Simulation summary

GGA-PBE predicts that the (11-20) surface of CaBe2CS (space group P3m1) (5.1 Å film) has a CBM depth below vacuum of 2.08 eV. As measured, AlSb (phase not stated) has a band gap of 1.6 eV (indirect, conduction minimum near X). PBE+D2 gives wurtzite AlSb a computed band gap of 1.01 eV. GGA-PBEsol predicts that BiSSbTe2(010) (space group C2/m) (film 8.4 angstroms in thickness) (remark: doubtful: it includes the strain energy of another functional's geometry) has a surface energy of 0.31 J/m2. GGA-PBEsol predicts that La_Sr in cubic O3SrTi (space group Pm-3m) (substituted fraction x = 1/8) (remark: doubtful) has a ΔE_sub of -1.11 eV.